First-principles data

## 2H-MoSe2 (P63/mmc) with Ru on 4.17% of the Mo sites (6.7×10²⁰ cm⁻³), bulk layered crystal, periodic array of neutral dopants, at the undoped r2SCAN+rVV10 lattice, site symmetry mm2
r2SCAN+rVV10 results
remark: not checked against measurements; another form is close in energy, and other methods may prefer it
c-axis strain ε_c for an unconstrained cell: -0.108 %
lattice strain ε_⊥c for an unconstrained cell: 0.084 %
solute lattice expansion coefficient (linear strain per solute number density): 0.29 Å3
theoretical strain-only band gap change ΔE_g on doping: -0.007 eV